Calculations on cubic barium dichloride (space group Fm-3m, #225) (using the SrCl2 cell parameters) with PET-OMAD-S+D3(BJ) (machine-learned potential) yield a polycrystalline longitudinal sound velocity of 4.173 km/s, a v_t (polycrystal) of 1.378 km/s and a Debye temperature (elastic) of 156.6 K.